{"compound": "Ir2ThGe2", "space_group": "#129", "method": "DFT-r2SCAN", "Th 6d partial density of states at the Fermi level per eV per Th atom": 1.03, "Th 5f partial density of states at the Fermi level per eV per Th atom": 0.30, "Ir 5d partial density of states at the Fermi level per eV per Ir atom": 0.34, "Ge 4s partial density of states at the Fermi level per eV per Ge atom": 0.044, "Ge 4p partial density of states at the Fermi level per eV per Ge atom": 0.26}
{"compound": "NaGdSe2O8", "space_group": "#2", "system": "155Gd Mössbauer resonance", "method": "DFT-r2SCAN", "Gd isomer shift relative to the SmPd3 source [mm/s]": 0.63, "Gd quadrupole coupling constant [mm/s]": 6.67, "main component Vzz of the EFG tensor at Gd [×10²¹ V/m²]": 15.2, "EFG asymmetry parameter η at the Gd site": 0.65}
{"compound": "Ga3PtSc4", "space_group": "#123", "method": "DFT-r2SCAN", "ρλ along the worst axis [×10⁻¹⁶ Ω m²]": 38.6}
{"compound": "MoMg2SrN4", "space_group": "#31", "method": "DFT-r2SCAN", "shear modulus [GPa]": 44.0, "tensile modulus [GPa]": 116, "Poisson ratio": 0.32, "mass density [g/cm³]": 4.09, "bulk modulus [GPa]": 98.6, "universal anisotropy index A^U": 1.2}
{"compound": "InNi6Te2", "space_group": "#107", "method": "DFT-r2SCAN", "ρλ along the worst axis [×10⁻¹⁶ Ω m²]": 62.0}
{"compound": "C3H5N2NaO4S", "space_group": "#14", "method": "r2SCAN+rVV10", "main component Vzz of the EFG tensor at Na [×10²¹ V/m²]": 0.46, "EFG asymmetry parameter η at the Na site": 0.81, "Na quadrupolar coupling constant CQ (absolute value) [MHz]": 1.16, "Na NQR frequency ν_NQR (highest line) [MHz]": 0.641, "main component Vzz of the EFG tensor at S [×10²¹ V/m²]": -0.57, "EFG asymmetry parameter η at the S site": 0.58}
{"compound": "Ti2WB6", "space_group": "P6/mmm", "method": "DFT-r2SCAN", "ε2^inter(0.5 eV)": 62, "ε2^inter(0.75 eV)": 48, "ε2^inter(1 eV)": 35, "ε2^inter(1.25 eV)": 28, "ε2^inter(1.5 eV)": 20, "ε2^inter(2 eV)": 17}
{"compound": "UNa2O2Se2", "space_group": "#12", "method": "r2SCAN shifted to the HSE06 gap", "long-wavelength limit of the optical refractive index n∞": 2.36, "high-frequency dielectric constant ε∞": 5.58, "real part of the complex refractive index at 589 nm": 3.42, "Δn (long-wavelength limit)": 0.562, "birefringence Δn at 589 nm": 2.019, "photon energy at which the direct absorption coefficient reaches 1 μm⁻¹ [eV]": 2.06}